Calculated properties

LaCr₂B₆ (space group Immm, orthorhombic) by PBEsol => rise of pressure for each kelvin at fixed volume and 300 K by PBEsol 3.98 MPa/K
L12 PaIr₃ by PBEsol => rise of pressure for each kelvin at fixed volume and 300 K by PBEsol 5.29 MPa/K, absolute value of the mean linear thermal expansion at 300 K by PBEsol 6.3 10⁻⁶/K
cristobalite-type BPO4 (space group I-4) by PBEsol => rise of pressure for each kelvin at fixed volume and 300 K by PBEsol 1.00 MPa/K, spread of the thermal expansion among the three axes at 300 K by PBEsol 11.3 10⁻⁶/K
NiMnN (space group P4/mmm) by PBEsol => rise of pressure for each kelvin at fixed volume and 300 K by PBEsol 4.45 MPa/K
Li4Mg2GaAl (space group P-4m2) by PBEsol => rise of pressure for each kelvin at fixed volume and 300 K by PBEsol 2.77 MPa/K
NbB2 (space group P63/mmc) by PBEsol => rise of pressure for each kelvin at fixed volume and 300 K by PBEsol 4.08 MPa/K
ThIr (space group Pnma, orthorhombic) by PBEsol => rise of pressure for each kelvin at fixed volume and 300 K by PBEsol 2.64 MPa/K, absolute value of the change of pressure for each kelvin at fixed volume and 300 K by PBEsol 2.64 MPa/K
BaOsPF (space group P4/nmm, tetragonal) by PBEsol => rise of pressure for each kelvin at fixed volume and 300 K by PBEsol 2.62 MPa/K, absolute value of the change of pressure for each kelvin at fixed volume and 300 K by PBEsol 2.62 MPa/K
PmAlSi (space group I41md) by PBEsol => rise of pressure for each kelvin at fixed volume and 300 K by PBEsol 2.58 MPa/K
Ti2CN (space group R-3m) by PBEsol => rise of pressure for each kelvin at fixed volume and 300 K by PBEsol 5.35 MPa/K
SmThB₄C₄ (space group P4/m, tetragonal) by PBEsol => rise of pressure for each kelvin at fixed volume and 300 K by PBEsol 2.70 MPa/K, absolute value of the mean linear thermal expansion at 300 K by PBEsol 5.1 10⁻⁶/K
tetraberyllium boride (space group P4/nmm, tetragonal) by PBEsol => rise of pressure for each kelvin at fixed volume and 300 K by PBEsol 3.92 MPa/K